DFT results

Ga₂B₂N₃As in #25, pressure: 2 GPa | rev-vdW-DF2 | conduction-band effective mass 0.50 m0
α-silver orthovanadate, (001) plane strained biaxially by -2.25% | DFT-PBEsol | conduction-band effective mass 1.19 m0
ordered Mg₀.₅Zn₀.₅Se in #8, -1.2% axial strain in the [001] direction | DFT (LDA) | conduction-band effective mass 0.13 m0
yttrium(III) chloride (YCl₃) in #176, ε = -2.4% along [0001], all other strain components zero | DFT-PBEsol | conduction-band effective mass 1.13 m0